bare Cu(111) slab, Ge atom (bonded to 4 O, and to Cu of the surface) of intact adsorbed Ge(OMe)4, coverage = 1.14/nm2 by r²SCAN ΔSCF on r²SCAN+rVV10 geometries (remark: not checked against measurements; a 3p hole stands in for the 3d one; at best metastable, as a reacted form is lower) => core-level Ge 3d5/2 binding-energy shift (relative to Ge bonded to 4 O in gaseous Ge(OMe)4, after adding the adsorbate-free surface's work function) -2.83 eV, initial-state part of the Ge 3d5/2 shift (relative to Ge bonded to 4 O in gaseous Ge(OMe)4, after adding the adsorbate-free surface's work function) 0.01 eV, final-state (screening) part of the Ge 3d5/2 shift (relative to Ge bonded to 4 O in gaseous Ge(OMe)4, after adding the adsorbate-free surface's work function) -2.84 eV